Formula & Space group & Theory & Excess of the least direct gap over the band gap by DD-r2SCANH [eV] \\
\hline
tetragonal TlInSe$_2$ & - & DD-r²SCANH with spin-orbit coupling & 0.00 \\
GaO & P6$_3$/mmc, no. 194 & DD-r²SCANH with spin-orbit coupling & 0.07 \\